BePt on amorphous Al2O3 by DFT-r2SCAN (remark: a learned potential made the glass) -> vacuum work function of the electrode cleaved from the insulator 4.38 eV, unrelaxed W_sep 2.21 J m⁻²